Calculated properties

With r²SCAN+rVV10, we obtain for ZrCp(NMe2)3 adsorbed on bare Ti(0001) (coverage 0.84 per nm², reacted: split into ZrC9H15N2 (on Ti), 4 × H (on Ti) and C2H4N (on Ti), 1 Zr-N and 4 C-H bonds opened) (remark: this method missed its lab check; the slab's magnetism is unchecked; the slab's magnetism is probably much exaggerated; other products may be lower) a reactive adsorption energy from the gas (negative if exothermic) of -9.70 eV.

With CCSD(T)//ωB97X-D3(BJ), we obtain for gaseous VO(NH2)3 (name: triamidooxovanadium) (remark: not checked against measurements; spin-contaminated) an IE_v of 8.88 eV and a first adiabatic ionization energy of 8.49 eV.

With HSE06 hybrid DFT, we obtain for substitutional nitrogen on the oxygen site paired with an interstitial hydrogen atom in m-hafnium oxide (charge -1, spin 1/2, on the O site with 3 Hf at a mean 2.08 Å, about C1 symmetry, nucleus: O with 4 Hf at 2.11 to 2.26 Å, 2.2 Å from the atom with the most spin) (remark: this charge is never the stable one) a ¹⁷O A$_{iso}$ of -1.04 MHz, an A$_{dip}$(¹⁷O) (A∥ = A$_{iso}$ + 2A_dip) of -5.90 MHz, a nuclear quadrupole coupling constant of ¹⁷O of -0.39 MHz, an electric field gradient asymmetry parameter of 0.35, a Voronoi spin population of the atom of 0.080 electrons and a N$_{p}$↑ − N$_{p}$↓ in the atom's PAW sphere of 0.015 electrons.

With r²SCAN+rVV10, we obtain for a surface Ti atom (bonded to 5 N, and to O of the adsorbate; 0.1 Å below the adsorbate-free surface's top heavy atom) beside intact adsorbed SiMe3(OMe) on bare, unpassivated (100) TiN (at a coverage of 0.86/nm²) a min. Ti-N bond distance of 2.06 Å, a maximum Ti–N bond length of 2.13 Å and a d(Ti–O_ads) of 2.38 Å.

With r²SCAN on HSE06 geometries, we obtain for substitutional titanium on the zirconium site in monoclinic zirconia (P2$_{1}$/c) (charge +2, spin 1, about C1 symmetry, nucleus: Ti with 7 O at 1.89 to 2.17 Å, part of the defect, 2.11 Å from the atom with the most spin) (remark: transition-metal guests' couplings missed their lab check; a lower, rearranged state exists; much of the isotropic part may be the PAW potential's error; the orbital term is left out, and may be large; in a test radical the isotropic part was over 25% off the all-electron value) an isotropic HFCC of titanium-47 of 4.93 MHz.

With CCSD(T)//ωB97X-D3(BJ), we obtain for the Pb⁻ + Br channel of DEA to gaseous PbBr (remark: not checked against measurements) a thermochemical reaction threshold ΔE(0 K) of 2.23 eV.

With PBEsol on r²SCAN geometries, we obtain for substitutional Hg solute on the Zn site at the (0001) growth fault (I1) in hexagonal zinc oxide (P6$_{3}$mc) (defect charge of 0) (remark: not checked against measurements) a segregation energy at the site closest to the fault plane (negative = bound) of -0.031 eV.

With RPBE//rev-vdW-DF2, we obtain for the dissociation of adsorbed CNH into adsorbed CN and adsorbed H on the Ru/Si-terminated (110) surface of CsCl-type RuSi an activation energy (E$_{a}$) relative to the adsorbed reactant state of 1.40 eV.

Calculations on N on S's site in free-standing monolayer 1T-HfS2 with rev-vdW-DF2 (remark: depends on the cell's size; such values missed their lab check) yield an ε(+1/0) − E$_{v}$ of -0.98 eV, an E$_{c}$ − ε(+1/0) of 2.20 eV and a charge-state transition energy E(+1/0) on the absolute vacuum scale of -7.50 eV.

With r²SCAN+rVV10, we obtain for P21/c Hf$_{0.5}$Zr$_{0.5}$O$_{2}$ co-doped with 6.25% Al and 3.12% Si on the cation sublattice, charge-compensated by vacancies on 1.56% of O sites (fully relaxed Zr$_{15}$Hf$_{14}$Al$_{2}$SiO$_{63}$ supercell, one special quasi-random structure) an effective coordination number of Si of 4.0, an average first-shell bond length of Si of 1.671 Å, an effective coordination number of O of 3.1 and an average first-shell bond length of O of 2.078 Å.

Calculations on Ca-Hf codoped zincblende AlN with 12.5% and 12.5% of the cations replaced, respectively (fully relaxed Al$_{36}$Ca$_{6}$Hf$_{6}$N$_{48}$ supercell, one special quasi-random structure) with DFT-LDA (remark: not checked against measurements) yield a unit-cell parameter a of 4.508 Å.

Calculations on the reaction cyclo[CCCH2CH2CHCCH2CH]* → CCH2CH2CHCCH2CHC* on Ir(211) with rev-vdW-DF2 yield a C–C distance at the transition state (breaking bond) of 1.93 Å, a rigid-slab imaginary frequency at the first-order saddle point, given as a positive number of 526 cm-1, a q$_{ads}$(TS), net Bader charge of -0.59 e and a ZPE correction to E$_{a}$,fwd of -0.06 eV.

With ωB97M-V//ωB97X-D3(BJ), we obtain for dissociative electron capture by gaseous HfO(OH) to form the HfO⁻ anion and neutral OH (remark: not checked against measurements) a thermochemical reaction threshold ΔE(0 K) of 4.08 eV.

Calculations on an In atom (with a share of the trapped electrons; neighbours O at 2.16, 2.18, 2.18 and 2.59 Å; nearest metal Zn at 3.03 Å; 2.01 Å from the defect) at an O vacancy (charge 0; the missing O was bonded to 2 In and 1 Zn; nearest metals In at 2.0 Å, Zn at 2.1 Å, In at 2.6 Å, In at 2.7 Å and Ga at 3.4 Å) in amorphous phase of In-Ga-Zn-O with 3:1:1 cation stoichiometry with HSE06 on r²SCAN geometries (remark: such values missed their lab check, which had only other elements; a learned potential made the glass; it may ionize in a larger cell) yield a ¹¹⁵In nuclear quadrupole coupling constant (C_Q) of 170 MHz and a quadrupolar asymmetry parameter η$_{Q}$ of 0.68.

Calculations on the EI fragmentation Zr(OH)$_{3}$ + e⁻ → [OH]⁺ + Zr(OH)$_{2}$ + 2e⁻ (gas phase) with PBE0-D3(BJ)//ωB97X-D3(BJ) (remark: not checked against measurements; a ground state's spin is unsure) yield a thermochemical reaction threshold ΔE(0 K) of 18.51 eV.

With scalar-relativistic PBE0, we obtain for a two-atom system of uncharged Ne and Ta in free space (lowest electronic state found, classical scattering, repulsive part of the potential, vs. center-of-mass energy) (remark: not checked against measurements) a transport cross-section σ$_{tr}$ at E = 100 eV of 3.27 Å², a transport cross-section σ$_{tr}$ at E = 300 eV of 1.94 Å², a transport cross-section σ$_{tr}$ at E = 1000 eV of 1.02 Å² and a transport cross-section σ$_{tr}$ at E = 3000 eV of 0.508 Å².

With LAK on r²SCAN geometries, we obtain for an O atom (bonded to 1 Ga and 2 Zn; 3.95 Å from the defect) at an O vacancy (charge +2; the missing O was bonded to 4 Zn; nearest metals Zn at 2.2 Å, Zn at 2.3 Å, Zn at 2.5 Å, Zn at 2.6 Å and Zn at 2.7 Å) in amorphous In-Ga-Zn oxide (In:Ga:Zn = 1:3:6) (remark: such values missed their lab check; a learned potential made the glass) a C_Q(¹⁷O) of 4.68 MHz.

With HSE06-D3(BJ) on r²SCAN+rVV10 geometries, we obtain for AbA/BcB/CaC/AbA/BcB/CaC/AbA-stacked 7-layer WS$_{2}$ (stacking written from the bottom layer up, anion sites capitalized) (remark: not checked against measurements) an electrostatic potential jump from the vacuum below to the vacuum above of -294.8 mV and an out-of-plane 2D polarization (positive upward) of -2.610 pC/m.

Calculations on polar Pca2₁ HfO$_{2}$ containing Sc on 6.25% of cation sites together with compensating O-site vacancies on 1.56% of O sites ((001) growth plane, -1% biaxial strain, disorder represented by a single quasi-random Hf$_{30}$Sc$_{2}$O$_{63}$ supercell) with r²SCAN+rVV10 yield an average Born effective charge of Sc of 3.91 e, an average Born effective charge of Hf of 5.18 e and an average Born effective charge of O of -2.59 e.

With PBEsol on r²SCAN+rVV10 geometries, we obtain for an isolated slab with 6 metal-atom layers built from bulk P21/c Hf$_{0.5}$Zr$_{0.5}$O$_{2}$ in the ($\bar{1}$11) orientation (Hf and Zr in alternate planes, bare, doped with 1 La for Hf and 1 interstitial H per 44 Å² cell, dopants in the second cation layer) (remark: the same calculation in r2SCAN+rVV10 missed its lab check) a segregation energy relative to the film center (negative if favorable) of -0.016 eV per La.

With RPBE on rescaled r²SCAN geometries, we obtain for a freestanding (001) thin film (t = 0.64 nm) of orthorhombic titanium disilicide (Fddd) ([1$\bar{1}$0] transport at 300 K, thickness of 3 atomic layers, lattice parameters ordered a < b < c) (remark: not checked against measurements) a G$_{ball}$/W of 4.40 G₀/nm, a Sharvin conductance per unit area of 0.528 ×10¹⁵ S/m², an area-normalized ballistic conductance relative to bulk of 0.862 and an electrical conductivity normalized to the bulk value for the same constant relaxation time of 0.385.

Calculations on the fcc Cu(111) / 3 atomic planes of hcp Ti(0001) / 7 atomic planes of N-terminated rock-salt TiN(111) / fcc Cu(111) junction (listed from the bottom up, matched at 13:9:9:13 surface cells, strained by up to 2.1%, each crystal's close-packed rows turned from the last one's by 14° then 0° then 14°, the two leads aligned) with r²SCAN + Landauer transport (remark: this method missed its lab check on sharp joins of pure metals; an idealized interface) yield a RA product of 4.37 fΩ m², a mean electron reflection probability of 83.0 % and an areal Landauer conductance of 0.1900 ×10¹⁵ S/m².

With r²SCAN ΔSCF on r²SCAN+rVV10 geometries, we obtain for a Si atom (in SiH3; bonded to 3 H, and to Si of the surface; one of 2 alike) of reacted Si2H6 (split into 2 × SiH3 (on Si)) on bare Si(100) in the p(2×2) buckled-dimer reconstruction (at a coverage of 0.85/nm²) (remark: its lab check passed, but had no case like this; other products may be lower) a Si 2p3/2 BE (vs. E$_{vac}$ of the adsorbate-free surface, one-point calibration to experiment) of 104.93 eV, a Si 2p3/2 BE shift from the substrate signal of 0.69 eV, a Si 2p3/2 initial-state shift vs. the substrate line of -0.44 eV and a ΔBE_final(Si 2p3/2) vs. substrate peak of 1.13 eV.

With r²SCAN+rVV10//rev-vdW-DF2, we obtain for RhI$_{3}$ adsorption on Si-terminated MnP-type RhSi(011), axes ordered b < a < c (remark: the same calculation in rev-vdW-DF2 missed its lab check on binding energies) a harmonic ΔG$_{ads}$ at 200 °C, 10 Pa of -4.00 eV, a harmonic ΔG$_{ads}$ at 300 °C, 10 Pa of -3.71 eV and a harmonic ΔG$_{ads}$ at 400 °C, 10 Pa of -3.42 eV.

With ωB97X-D3(BJ), we obtain for the transition state of the gas-phase reaction Ru(EtCp)2 + Si(NH2)4 → Ru(NHSi(NH2)3)(EtCp) + EtCpH (singlet path; second reactant: a molecular model of an amino group; surface modeled: silicon nitride; EtCpH: 1-ethylcyclopentadiene) (remark: another of the model's groups binds in the highest saddle, which may lie too low) a bond-forming H···C distance of 1.32 Å and a Mayer bond order of the forming H-C bond of 0.58.

With r²SCAN+rVV10, we obtain for monoclinic (P21/c) ZrO2 with Ga on 12.5% of the cation sites and Ta on 12.5% of the cation sites (stress-free, one quasi-random Zr24Ga4Ta4O64 cell) an effective coordination number of O of 3.3 and an average first-shell bond length of O of 2.102 Å.

Calculations on substitutional oxygen on the arsenic site paired with a gallium-site vacancy in zinc-blende gallium arsenide (F$\bar{4}$3m) (ground-state configuration in each charge state) with HSE06 hybrid DFT yield an ε(0/-1) − E$_{v}$ of 0.26 eV, a ∂(ε(0/-1) − E$_{VBM}$)/∂P of -8 meV/GPa and a pressure coefficient of the depth of the (0/-1) charge transition level below the conduction band edge of 126 meV/GPa.

With optB86b-vdW on r²SCAN geometries, we obtain for silver diffusion by exchange with a vacancy in cubic nickel monoaluminide (Pm$\bar{3}$m) (Ni sublattice, paired with V_Ni, rich limits at the elemental references or the onset of spontaneous vacancy formation, other compounds not considered) (remark: the same calculation in r2SCAN missed its lab check; an upper bound; diffusion in real samples may be far faster) a diffusion activation energy at the equilibrium vacancy concentration under Ni-rich conditions of 3.47 eV and a diffusion activation energy at the equilibrium vacancy concentration under Al-rich conditions of 2.41 eV.

With r2SCAN meta-GGA, we obtain for substitutional N at the O site in low-density amorphous InGaZnO$_{4}$ (ρ = 4.75 g/cm³) (charge 0, with N bonded to Zn at 1.97 Å, Zn at 1.98 Å, Zn at 2.00 Å, In at 2.10 Å) (remark: a learned potential made the glass) a Bader charge q$_{Bader}$ of that N of -1.24 e.

Calculations on the exchange reaction MoBr$_{4}$(g) + SiH$_{2}$Cl$_{2}$(g) → MoBr$_{3}$Cl(g) + SiH$_{2}$BrCl(g) with ωB97X-D3(BJ) yield a Mo-Cl bond length in the first product (bond formed by the reaction) of 2.22 Å, a Mayer bond index for the Mo-Cl bond formed in the first product of 1.13, a q_Mo (Hirshfeld, product 1) of 0.52 e, a Si-Br distance (new bond, second product) of 2.20 Å, a Mayer bond order of the new Si-Br bond in the second product of 1.18 and a q(Si) (Hirshfeld, second product) of 0.33 e.

Calculations on the unimolecular gas-phase decomposition of CF$_{3}$CHFCHF$_{2}$ to CF$_{3}$CHF + CHF$_{2}$ (parent molecule: 1,1,1,2,3,3-hexafluoropropane) with ωB97M-V//ωB97X-D3(BJ) (remark: not checked against measurements) yield a 0 K bond dissociation energy of 3.91 eV.

Calculations on CNH$_{2}$(a) → NH$_{2}$(a) + C(a), Al$_{3}$Ti(110), Al termination with harmonic transition-state theory on rev-vdW-DF2 (remark: this method missed its lab check on barriers; a lower minimum than the products' lies just after the saddle) yield a log10 of the reverse rate constant in s⁻¹ at 300 °C, per site at unit coverages of 0.2.